According to BEEF-vdW on rescaled rev-vdW-DF2 geometries, Mo(100) with one Mo atom 4.6 Å below the surface replaced by In (remark: the same calculation in rev-vdW-DF2 missed its lab check on pure metals) has a substitutional impurity formation energy (μ_In set by gaseous InH$_{3}$ minus 3/2 H$_{2}$, μ_Mo by bulk solid Mo) of -0.57 eV. According to RPBE on rescaled rev-vdW-DF2 geometries, rhodium incorporated at one Si lattice site 0.5 Å beneath the Si-terminated (112) surface of MoSi$_{2}$ (tetragonal) (remark: the same calculation in rev-vdW-DF2 missed its lab check on pure metals; metastable, as a structure with a displaced host atom lies lower) has a substitution energy of Rh for Si relative to bulk Rh and bulk Si of -0.04 eV and a segregation energy ΔE$_{seg}$ referenced to a like site 4.4 Å beneath the surface (negative values favour this site) of -2.34 eV. At the RPBE on rescaled rev-vdW-DF2 geometries level, Rh(111) with one Rh atom 2.2 Å below the surface replaced by Br (remark: the same calculation in rev-vdW-DF2 missed its lab check on pure metals) shows a formation energy of substitutional Br on the Rh site relative to HBr(g) − 1/2 H$_{2}$(g) and Rh(s) of 3.52 eV and a segregation energy ΔE$_{seg}$ referenced to a like site 4.3 Å beneath the surface (negative values favour this site) of -0.16 eV. According to rev-vdW-DF2, W in place of one Si atom in the top plane of the Si-terminated C49-TiSi2(021) surface (axes a < c < b) (remark: this method missed its lab check on pure metals; the real surface would probably be partly covered by its own adatoms; metastable, as the impurity lies lower away from the site) has a substitution energy of W for Si relative to bulk W and bulk Si of 2.69 eV and a segregation energy ΔE$_{seg}$ referenced to a like site 5.4 Å beneath the surface (negative values favour this site) of 0.75 eV. According to RPBE on rescaled rev-vdW-DF2 geometries, Zn in place of one Ni atom 0.1 Å below the Ni/Si-terminated NiSi(010) surface (axes b < a < c, Zn relaxes off the site) (remark: the same calculation in rev-vdW-DF2 missed its lab check on pure metals) has a ΔE for host + Zn(s) → host with Zn replacing one Ni + Ni(s, ferromagnetic) of 0.57 eV and a segregation energy ΔE$_{seg}$ referenced to a like site 5.0 Å beneath the surface (negative values favour this site) of -1.47 eV. According to rev-vdW-DF2, In in place of one Ir atom in the top plane of the Ir(111) surface (remark: this method missed its lab check on pure metals) has a substitutional impurity formation energy (μ_In set by gaseous InH$_{3}$ minus 3/2 H$_{2}$, μ_Ir by bulk solid Ir) of -3.43 eV and a segregation energy ΔE$_{seg}$ referenced to a like site 4.4 Å beneath the surface (negative values favour this site) of -2.15 eV.